Calculated properties

1. clean tungsten (110) surface, reaction SiH(NMe2)3 → SiH(NMe2)2* + NMe2* (SiH(NMe2)3 = tris(dimethylamino)silane) at a full inhibitor layer of butanethiol (bound by BuSH → C4H9S* + ½ H2; 6.1 per nm²), less one molecule per cell,, 1.48 nm² supercell, gas pressure 10 Pa: transition-state theory on rev-vdW-DF2//r2SCAN+rVV10 (remark: not checked against measurements; from a constrained structure, not a true saddle; the inhibitors move aside, over an unknown barrier; the reference layer relaxed to a lower form; with estimated vibrations) log10 of the rate constant of the reaction from the adsorbed state in s⁻¹ (250 °C) -35.5
2. bare Mo(110), reaction MoF6 → MoF4* + F* + F* at a full inhibitor layer of butanethiol (bound by BuSH → C4H9S* + ½ H2; 5.9 per nm²), 1.54 nm² cell: rev-vdW-DF2//r2SCAN+rVV10 (remark: not checked against measurements; the inhibitors move aside, over an unknown barrier; the top may be a constrained point on the way into the layer) transition-state energy (relative to the separated reactants) 0.49 eV
3. bare NiAl(110) slab, reaction [C4H9S]* + MoCl5 → Cl* + [C4H9S]MoCl4 at a full inhibitor layer of butanethiol (bound by BuSH → C4H9S* + ½ H2; 6.5 per nm²), 0.92 nm² supercell, gas pressure 10 Pa: transition-state theory on r2SCAN+rVV10 (remark: not checked against measurements; an inhibitor lifts off the surface, over an unknown barrier; from a constrained structure, not a true saddle; includes a rearrangement of the surface; the adsorbed precursor is ionized, so this holds only at about one per cell; the top is only an upper limit; the top may be a constrained point on the way into the layer; with estimated vibrations) Arrhenius activation energy of the reaction from the adsorbed state (400 °C) 2.41 eV, log10 of the prefactor of the reaction from the adsorbed state in s⁻¹ (400 °C) 12.6, log10 of the rate constant of the reaction from the adsorbed state in s⁻¹ (400 °C) -5.4
4. bare TiN(100) slab, reaction GaMe3 → GaMe2* + Me* (GaMe3 = trimethylgallium) at a full inhibitor layer of aniline (bound by aniline → C6H6N* + ½ H2; 4.5 per nm²), 1.78 nm² supercell, gas pressure 10 Pa: transition-state theory on rev-vdW-DF2//r2SCAN+rVV10 (remark: not checked against measurements; from a constrained structure, not a true saddle; the product can fall back, so it assumes a further step that takes 1 s; with estimated vibrations) log10 of the net rate per site in s⁻¹, ignoring competing reactions (150 °C) -32.8, log10 of the net rate per site in s⁻¹, ignoring competing reactions (250 °C) -29.4, log10 of the net rate per site in s⁻¹, ignoring competing reactions (350 °C) -27.1
5. a-HfO<sub>2</sub> (6.7 OH/nm²), reaction HfCl4 → HfCl3* + Cl* at a full inhibitor layer of methanethiol (bound by MeSH + OH* → CH3S* + H2O; 3.3 per nm²), less one molecule per cell,, lateral cell area: 1.19 nm²: r2SCAN+rVV10 (remark: not checked against measurements; one patch of a glass that a learned potential made) transition-state energy (relative to the separated reactants) -0.98 eV, shift of the transition-state energy by the inhibitor (inhibited less uninhibited surface, each at its best site) 1.30 eV, reaction energy (from the separated reactants to the adsorbed products) -1.61 eV
6. amorphous MoO<sub>3</sub> with 4.1 OH/nm² (model of the native oxide on Mo), reaction Ru(tmm)(CO)3 → Ru(tmm)(CO)2* + CO (Ru(tmm)(CO)3 = tricarbonyl(trimethylenemethane)ruthenium) at a full inhibitor layer of bis(dimethylamino)dimethylsilane (bound by SiMe2(NMe2)2 + H* → SiC4H12N* + C2H7N; 2.0 per nm²), less one molecule per cell,, lateral cell area: 1.46 nm²: HSE06-D3(BJ)//r2SCAN+rVV10 (remark: not checked against measurements; one patch of a glass that a learned potential made) reaction energy (from the separated reactants to the adsorbed products) 0.66 eV, reaction energy (from the separated reactants to the separated products) 0.85 eV
7. amorphous WO3 with 4.1 OH per nm² (a model of tungsten's native oxide), carrying the product of O-H* + Ru(cymene)(chd) → O-Ru(chd)(cymene·H)*, reaction Ru(chd)(cymene·H)* + H2 → Ru(cymene·H)(H2)* + chd, 1.46 nm² supercell, gas pressure 10 Pa: transition-state theory on optB88-vdW//r2SCAN+rVV10 (remark: not checked against measurements; a higher saddle may lie on the way; a lower path may exist; an unconfirmed saddle; from a constrained structure, not a true saddle; one patch of a glass that a learned potential made; with estimated vibrations) log10 of the net rate per site in s⁻¹, ignoring competing reactions (150 °C) -9.0, log10 of the net rate per site in s⁻¹, ignoring competing reactions (250 °C) -6.5, log10 of the net rate per site in s⁻¹, ignoring competing reactions (350 °C) -4.7, log10 of the net rate per site in s⁻¹, ignoring competing reactions (450 °C) -3.5
8. clean C54-TiSi<sub>2</sub>(001) surface, tetrakis(dimethylamido)hafnium adsorbed on a full inhibitor layer of ethanol (bound by EtOH → C2H5O* + H*; 5.1 per nm²), lateral cell area: 1.57 nm²: optB88-vdW//r2SCAN+rVV10 (remark: not checked against measurements; the slab has a lower form) molecular adsorption energy (negative if bound) -0.77 eV
9. distorted bare cubic TaN(100) surface, reaction Hf(NMe2)4 → C8H23HfN4* + H* (by C-H scission, on the surface's metal atoms; Hf(NMe2)4 = tetrakis(dimethylamido)hafnium) at a full inhibitor layer of ethanol (bound by EtOH → C2H5O* + ½ H2; 7.8 per nm²), less one molecule per cell,, lateral cell area: 1.54 nm²: optB88-vdW//r2SCAN+rVV10 (remark: not checked against measurements; a product has no bond to the surface, and might desorb; its electronic state is in doubt; the ideal slab's distortion is peculiar to this cell) reaction energy (from the separated reactants to the adsorbed products) 0.38 eV
10. bare Co(0001), reaction Ru(tmm)(CO)3 → Ru(tmm)(CO)2* + CO* (Ru(tmm)(CO)3 = tricarbonyl(trimethylenemethane)ruthenium) at a full inhibitor layer of trimethoxy(propyl)silane (bound by Si(nPr)(OMe)3 → SiC6H15O3* + ½ H2; 1.4 per nm²), 1.47 nm² cell: rev-vdW-DF2//r2SCAN+rVV10 (remark: not checked against measurements; the inhibitors move aside, over an unknown barrier) reaction energy (from the separated reactants to the adsorbed products) -2.18 eV
11. amorphous SiO2 with 4.1 OH per nm², reaction O-H* + Ru(EtCp)2 → O-Ru(EtCp)* + EtCpH (Ru(EtCp)2 = bis(ethylcyclopentadienyl)ruthenium) at a full inhibitor layer of tris(dimethylamino)(methyl)silane (bound by SiMe(NMe2)3 + H* → SiC5H15N2* + C2H7N; 1.4 per nm²), less one molecule per cell,, 1.45 nm² cell, gas at 10 Pa: transition-state theory on ωB97M-V//r2SCAN+rVV10 (remark: not checked against measurements; one patch of a glass that a learned potential made; the slab has a lower form; with estimated vibrations) log10 of the net rate per site in s⁻¹, ignoring competing reactions (250 °C) -11.9, log10 of the net rate per site in s⁻¹, ignoring competing reactions (350 °C) -10.2
12. clean platinum (111) surface, reaction C6H9* + H2O → hexyne + OH* at a full inhibitor layer of 3-hexyne (bound by hexyne → C6H9* + ½ H2; 3.0 per nm²), 1.67 nm² supercell, gas pressure 10 Pa: transition-state theory on optB88-vdW//r2SCAN+rVV10 (remark: r2SCAN+rVV10 missed its lab check on layers' densities and losses; the loss may only thin the layer) log10 of the net rate per site in s⁻¹, ignoring competing reactions (150 °C) -17.1, log10 of the net rate per site in s⁻¹, ignoring competing reactions (250 °C) -13.6, log10 of the net rate per site in s⁻¹, ignoring competing reactions (350 °C) -11.3, log10 of the net rate per site in s⁻¹, ignoring competing reactions (450 °C) -9.6